DFT results

Formula; Symmetry; Functional; net spin moment with SOC [μB per formula unit]
intermetallic YSc2Ir; Pnma, No. 62; r2SCAN; 0.13
TaI2Br5; I4mm, No. 107; r2SCAN+rVV10; 0.21
intermetallic La8RhPt2; C2/m, No. 12; r2SCAN; 1.18
Ti3Te3S; P21/m, No. 11; r2SCAN; 0.96